First-principles data

Crystal & Space group & Functional & Result \\
\hline
HgZn2S2Te & Imm2 & PBEsol & shear modulus (Hill average) 21.49 GPa; Young's modulus (Hill average) 57.80 GPa; Poisson's ratio (Hill average) 0.345; longitudinal speed of sound in a polycrystal 3.859 km/s; transverse speed of sound in a polycrystal 1.879 km/s; elastic Debye temperature 218.6 K \\
AlInPSb & Cm, monoclinic & SevenNet-l3i5 (machine-learned potential) & shear modulus (Hill average) 24.98 GPa; Young's modulus (Hill average) 65.00 GPa; highest zone-centre vibration of the computed cell 383.0 cm⁻¹; energy of mixing from Al2PSb and In2PSb in the Cm structure -19.81 meV/atom; Poisson's ratio (Hill average) 0.301; Vickers hardness (empirical estimate) 3.772 GPa \\
SrMg2F6 & P-31m & vdW-DF3-opt2 & shear modulus (Hill average) 32.61 GPa; Young's modulus (Hill average) 84.73 GPa; elastic constant C11 121.3 GPa; elastic constant C12 53.40 GPa; elastic constant C13 51.45 GPa \\
Cd3ZnS2Te2 & R3m & PBEsol & shear modulus (Hill average) 17.18 GPa; Young's modulus (Hill average) 46.38 GPa; elastic constant C11 79.38 GPa; elastic constant C12 38.71 GPa; elastic constant C13 34.77 GPa; elastic constant C33 88.53 GPa \\
GaAlNAs & Cc, monoclinic & PET-OMat-S (machine-learned potential) & shear modulus (Hill average) 62.69 GPa; Young's modulus (Hill average) 156.3 GPa; Poisson's ratio (Hill average) 0.247; Vickers hardness (empirical estimate) 9.466 GPa; longitudinal speed of sound in a polycrystal 6.279 km/s; transverse speed of sound in a polycrystal 3.640 km/s \\
WRh₂Cu & I4/mmm, tetragonal & PET-OMat-S (machine-learned potential) & shear modulus (Hill average) 107.3 GPa; Young's modulus (Hill average) 281.6 GPa; elastic constant C11 324.6 GPa; elastic constant C12 195.5 GPa; elastic constant C13 208.1 GPa; elastic constant C33 380.3 GPa \\
CaPtSn₂Si & I4mm, tetragonal & PET-OMat-S (machine-learned potential) & shear modulus (Hill average) 16.02 GPa; Young's modulus (Hill average) 44.70 GPa; elastic constant C11 82.54 GPa; elastic constant C12 59.84 GPa; elastic constant C13 65.91 GPa; elastic constant C33 94.88 GPa \\
Sr₄IrAu & P4/mmm, tetragonal & PET-OMat-S (machine-learned potential) & shear modulus (Hill average) 13.84 GPa; Young's modulus (Hill average) 36.12 GPa; elastic constant C11 50.19 GPa; elastic constant C12 31.12 GPa; elastic constant C13 13.50 GPa; elastic constant C33 62.11 GPa \\
Ru₂GeSb & Pmc2₁, orthorhombic & PET-OMAD-S (machine-learned potential) & shear modulus (Hill average) 74.40 GPa; Young's modulus (Hill average) 193.0 GPa; Poisson's ratio (Hill average) 0.297; longitudinal speed of sound in a polycrystal 5.056 km/s; transverse speed of sound in a polycrystal 2.715 km/s; elastic Debye temperature 355.9 K \\
Ti₂VCN₂ & Cm, monoclinic & PET-OMat-S (machine-learned potential) & shear modulus (Hill average) 150.2 GPa; Young's modulus (Hill average) 377.3 GPa; Poisson's ratio (Hill average) 0.256; longitudinal speed of sound in a polycrystal 9.253 km/s; transverse speed of sound in a polycrystal 5.298 km/s; elastic Debye temperature 822.9 K \\
ScNi2P2 & P-3m1 & PBEsol & shear modulus (Hill average) 58.82 GPa; Young's modulus (Hill average) 155.3 GPa; elastic constant C11 221.3 GPa; elastic constant C12 98.69 GPa; elastic constant C13 112.2 GPa; elastic constant C33 205.4 GPa \\
InHgF₃ & Pm3̄m, cubic & PBEsol & shear modulus (Hill average) 8.62 GPa; Young's modulus (Hill average) 24.74 GPa; elastic constant C11 100.9 GPa; elastic constant C12 44.28 GPa; elastic constant C44 2.73 GPa \\